{"formula": "a-Te0.3333O0.6667", "case": "antimony incorporated on the tellurium site (SbTe)", "xc": "DFT-HSE06", "remark": "this method failed its lab check; a learned potential made the glass", "standard deviation of the (+1/0) charge transition level above the VBM across sites [eV]": 0.42, "standard deviation of the (0/-1) charge transition level above the VBM across sites [eV]": 0.34, "standard deviation of the (+1/-1) charge transition level above the VBM across sites [eV]": 0.31}
{"formula": "a-In0.1429Ga0.1429Zn0.1429O0.5714", "case": "lithium incorporated on the zinc site (LiZn)", "xc": "DFT-HSE06", "remark": "this method failed its lab check; a learned potential made the glass", "standard deviation of the (0/-1) charge transition level above the VBM across sites [eV]": 0.17}
{"formula": "a-Al0.4O0.6", "case": "palladium incorporated on the aluminum site (PdAl)", "xc": "DFT-HSE06", "remark": "this method failed its lab check; a learned potential made the glass", "standard deviation of the (+1/0) charge transition level above the VBM across sites [eV]": 0.34, "standard deviation of the (0/-1) charge transition level above the VBM across sites [eV]": 0.49, "standard deviation of the (-1/-2) charge transition level above the VBM across sites [eV]": 0.67, "standard deviation of the (-2/-3) charge transition level above the VBM across sites [eV]": 0.59, "standard deviation of the (-1/-3) charge transition level above the VBM across sites [eV]": 0.47}
{"formula": "a-Hf0.3333O0.6667", "case": "carbon interstitial defect (C_i)", "xc": "DFT-HSE06", "remark": "this method failed its lab check; a learned potential made the glass; often metastable", "standard deviation of the (+1/0) charge transition level above the VBM across sites [eV]": 0.36, "standard deviation of the (0/-1) charge transition level above the VBM across sites [eV]": 0.29, "standard deviation of the (+1/-1) charge transition level above the VBM across sites [eV]": 0.18, "standard deviation of the (-1/-3) charge transition level above the VBM across sites [eV]": 0.33}
{"formula": "a-Zr0.3333O0.6667", "case": "lead incorporated on the zirconium site (PbZr)", "xc": "DFT-HSE06", "remark": "this method failed its lab check; a learned potential made the glass", "standard deviation of the (0/-1) charge transition level above the VBM across sites [eV]": 0.29, "standard deviation of the (-1/-2) charge transition level above the VBM across sites [eV]": 0.20, "standard deviation of the (0/-2) charge transition level above the VBM across sites [eV]": 0.24}
{"formula": "a-Al0.25Si0.125O0.625", "case": "silver interstitial defect (Ag_i)", "xc": "DFT-HSE06", "remark": "this method failed its lab check; a learned potential made the glass; HSE06 spreads holes too much in silica", "standard deviation of the (+1/0) charge transition level above the VBM across sites [eV]": 0.12, "standard deviation of the (0/-1) charge transition level above the VBM across sites [eV]": 0.35, "standard deviation of the (+1/-1) charge transition level above the VBM across sites [eV]": 0.13}
{"formula": "a-Zr0.1667Si0.1667O0.6667", "case": "hydrogen interstitial defect (H_i)", "xc": "DFT-HSE06", "remark": "this method failed its lab check; a learned potential made the glass", "standard deviation of the (+1/-1) charge transition level above the VBM across sites [eV]": 0.12}
{"formula": "a-La0.4O0.6", "case": "gallium incorporated on the lanthanum site (GaLa)", "xc": "DFT-HSE06", "remark": "this method failed its lab check; a learned potential made the glass", "standard deviation of the (0/-1) charge transition level above the VBM across sites [eV]": 0.27, "standard deviation of the (-1/-2) charge transition level above the VBM across sites [eV]": 0.49, "standard deviation of the (0/-2) charge transition level above the VBM across sites [eV]": 0.19}